HSE06 run on tetragonal LaAuIn5 (space group P4/mmm, no. 123) (remark: without LO-TO splitting) finished: top zone-centre optical mode = 150 cm-1